First-principles data

Calculations on Cs4Rb3Ni2F11 (space group I4mm) with r²SCAN+U yield a calculated least direct gap of 5.11 eV.